Computed values

compound; symmetry; theory; result
FeRh2In; P4/mmm, #123; r2SCAN+rVV10; "DOS within ~0.2 eV of EF 0.564 states/eV per atom; avg. Fermi velocity vF 3.444 10⁵ m/s; spin polarization P close to the Fermi level -42.47 %; maximum atom-resolved spin moment 3.415 Bohr magnetons"
NbPt2; Fd-3m, #227; r²SCAN; "DOS within ~0.2 eV of EF 1.153 states/eV per atom; G_Hill 121.7 GPa; VRH-averaged elastic modulus E 315.6 GPa; single-crystal elastic constant C11 373.6 GPa; single-crystal elastic constant C12 201.7 GPa; single-crystal elastic constant C44 153.6 GPa"